Simulation summary

Task: estimate the DFT (PBEsol) result for VCo$_{4}$Ga$_{3}$ in Cmmm (33% unlike-species pairs, Cmmm ordering).
Answer: atomic volume 11.5 A^3/atom

Task: estimate the r²SCAN+rVV10 result for CdSnSSe in Pmm2 (at 8 GPa).
Answer: lattice parameter a 3.744 Å, b 4.057 Å, c-axis length 10.98 Å, calculated density 6.812 g/cm^3, average nearest-neighbor distance 2.651 Å and distance from S to its farthest first-shell neighbor 2.761 Å

Q: What does PBEsol+SOC give for Mn$_{2}$GeCl$_{6}$ in P$\bar{3}$1m?
A: The maximum atom-resolved spin moment is 4.426 Bohr magnetons and the magnitude of the largest atomic orbital magnetic moment is 0.003 Bohr magnetons.

Task: estimate the hybrid DFT (HSE06) result for Cd$_{2}$Ga$_{2}$Sn$_{3}$ in P1.
Answer: density of states within about 0.4 eV of the Fermi energy 0.379 states/eV per atom